According to HSE06 with spin-orbit coupling, SbAsTe3 (space group C2/m) has an Eg,dir − Eg (HSE06+SOC) of 0.27 eV and a HSE06 band gap reduction due to spin-orbit coupling of 0.19 eV. At the the study of a defect (r2SCAN, against HSE06's band edges) level, a ruthenium substitutional on tantalum in Ta₃O₆N (space group Cm) shows a formation energy of the defect with the Fermi level at mid-gap, under growth conditions that favour it of 5.13 eV. At the the study of doping limits (r2SCAN+rVV10, against HSE06's band edges) level, Hg₃SeS₂ (space group Cc) shows an E_pin(p-type) − E_VBM of 0.06 eV. At the r²SCAN level, a neutral vacancy on the oxygen sublattice in Ti₂HfO (space group Cmmm) (O-rich growth conditions) shows a defect formation enthalpy ΔHf of 6.19 eV. According to r²SCAN, a (210) slab of Mg₄CN₄ (space group Pnma) has an ionisation energy of 3.98 eV. According to r²SCAN, a dilute Pt solute in Nb5N6 (space group P63/mcm) has a solution energy of Pt of 3.02 eV, a solution enthalpy ΔH_sol of Pt at the solid solubility limit of 3.34 eV and a volume change per Pt solute atom of 7.7 Å^3. At the r²SCAN level, AlTi₂B₂ (space group P6̄m2) shows a volume per atom of 12.0 A^3/atom. According to r2SCAN+rVV10, a (110) slab of GaNdSi (space group I4₁md) has a surface energy γ of 1.28 J/m^2. According to r²SCAN, HfS₂ (hafnium disulphide) (space group P3̄m1) has a theoretical density of 5.70 g/cm³, a ΔE vs. competing phases of -96 meV/atom and a cohesive energy Ec of 5.89 eV/atom. When it is measured, the density is 6.03 g/cm³. According to HSE06, Ca2GeS4 (space group Pnma) has a calculated smallest direct gap of 3.74 eV. At the HSE06 level, KTbGeS4 (space group P21) (remark: 4f levels left out) shows a calculated electronic band gap of 3.49 eV. At the r²SCAN level, Pt31AuS32 (space group Immm) shows a B0 of 142 GPa.